Computed values

[r2SCAN+U] monoclinic RuCo4BaO7 [No. 9]: density = 6.03 g/cm³
[DFT (r2SCAN)] orthorhombic niobium digermanide (NbGe2) [No. 63], no spin: density = 7.87 g/cm³, cohesive energy = 4.91 eV/atom, states at Fermi level = 0.505 per eV per atom; vs experiment: NbGe2 (CrSi2 type, P6222): density = 8.295 g/cm³ (X-ray density)
[DFT (r2SCAN)] BaMoO3 [P63/mmc]: density = 6.85 g/cm³, energy above competing phases = 20 meV/atom, cohesive energy = 5.86 eV/atom, states at Fermi level = 0.30 per eV per atom; vs experiment: BaMoO3 (cubic perovskite, Pm-3m): density = 7.08 g/cm³ (theoretical density)
[DFT (r2SCAN)] hexagonal tantalum(III) nitride (TaN) [No. 187]: density = 15.07 g/cm³, energy above competing phases = 35 meV/atom, cohesive energy = 7.70 eV/atom, states at Fermi level = 0.05 per eV per atom; vs experiment: TaN (hexagonal, P-62m): cohesive energy = 7.8 eV per atom (atomization enthalpy at 298 K, thermochemical cycle); TaN (phase not stated): density = 13.8 g/cm³ (given as specific gravity)
[r2SCAN+rVV10] monoclinic ZnAuTi2Sb3 [No. 8]: density = 8.52 g/cm³, energy above competing phases = 51 meV/atom, cohesive energy = 3.76 eV/atom, states at Fermi level = 0.23 per eV per atom
[r2SCAN+rVV10] monoclinic Nb2Te5 [No. 12]: density = 6.93 g/cm³, energy above competing phases = 14 meV/atom, cohesive energy = 4.20 eV/atom, states at Fermi level = 0.10 per eV per atom
[r2SCAN+rVV10] GeV2Se5 [Pm]: density = 5.24 g/cm³, energy above competing phases = 40 meV/atom, cohesive energy = 4.13 eV/atom, states at Fermi level = 0.24 per eV per atom
[DFT (r2SCAN)] orthorhombic La2Ge2VN5 [No. 38]: density = 5.95 g/cm³, energy above competing phases = 242 meV/atom, cohesive energy = 5.27 eV/atom, states at Fermi level = 0.01 per eV per atom
[r2SCAN+rVV10] tetragonal PtCuAgS2 [No. 139]: density = 8.19 g/cm³, energy above competing phases = 252 meV/atom, cohesive energy = 3.99 eV/atom, states at Fermi level = 0.32 per eV per atom
[r2SCAN+rVV10] cubic WAg4Te4 [No. 215]: density = 7.20 g/cm³, energy above competing phases = 311 meV/atom, cohesive energy = 3.24 eV/atom, states at Fermi level = 0.45 per eV per atom
[r2SCAN+rVV10] monoclinic TiCo3S5 [No. 8]: density = 3.99 g/cm³, energy above competing phases = 123 meV/atom, cohesive energy = 4.66 eV/atom, states at Fermi level = 0.39 per eV per atom
[r2SCAN+rVV10] orthorhombic SnZnSiO5 [No. 52]: density = 4.50 g/cm³, energy above competing phases = 271 meV/atom, cohesive energy = 5.06 eV/atom